Computed values

Crystal & Symmetry & Method & V/N [Å³/atom] \\
\hline
monoclinic CaLaCoNbO₆ & #7 & r2SCAN & 12.3 \\